Simulation summary

ErFe₄Ge₂ (No. 58) by r2SCAN meta-GGA → Ge 4p orbital occupancy per atom 3.3, mean energy of the filled germanium 4p states measured from the Fermi level -3.53 eV
Cu5Zn2Al2 (C2/m) by r2SCAN meta-GGA → Cu 3d orbital occupancy per atom 9.8, mean energy of the filled copper 3d states measured from the Fermi level -3.74 eV, Zn 3d orbital occupancy per atom 10, mean energy of the filled zinc 3d states measured from the Fermi level -8.06 eV, Al 3p orbital occupancy per atom 3.0, mean energy of the filled aluminum 3p states measured from the Fermi level -4.31 eV
Ruddlesden–Popper KLaTiO₄ by r2SCAN meta-GGA → Ti 3d orbital occupancy per atom 2.0, mean energy of the filled titanium 3d states measured from the valence band edge -2.81 eV, O 2p orbital occupancy per atom 4.9, mean energy of the filled oxygen 2p states measured from the valence band edge -1.77 eV
GdY₁₅O₂₄ (No. 5) by r2SCAN meta-GGA → O 2p orbital occupancy per atom 4.9, mean energy of the filled oxygen 2p states measured from the valence band edge -1.43 eV
Sc₃MnGa₃ (No. 12) by r2SCAN meta-GGA → Sc 3d orbital occupancy per atom 1.7, mean energy of the filled scandium 3d states measured from the Fermi level -1.38 eV, Mn 3d orbital occupancy per atom 5.6, mean energy of the filled manganese 3d states measured from the Fermi level -2.90 eV, Ga 4s orbital occupancy per atom 1.2, mean energy of the filled gallium 4s states measured from the Fermi level -6.46 eV
BaMgGa₂Sn₂ (No. 164) by r2SCAN meta-GGA → Sn 5s orbital occupancy per atom 1.5, mean energy of the filled tin 5s states measured from the Fermi level -7.27 eV, Sn 5p orbital occupancy per atom 3.1, mean energy of the filled tin 5p states measured from the Fermi level -2.84 eV
Rb2IrNb3O12 (R-3m) by r2SCAN meta-GGA → Rb 4p orbital occupancy per atom 6.0, mean energy of the filled rubidium 4p states measured from the Fermi level -9.68 eV, Ir 5d orbital occupancy per atom 5.8, mean energy of the filled iridium 5d states measured from the Fermi level -5.77 eV, Nb 4d orbital occupancy per atom 2.5, mean energy of the filled niobium 4d states measured from the Fermi level -3.93 eV
NiSbO2 (R-3m) by r2SCAN+U → O 2p orbital occupancy per atom 5.1, mean energy of the filled oxygen 2p states measured from the Fermi level -3.78 eV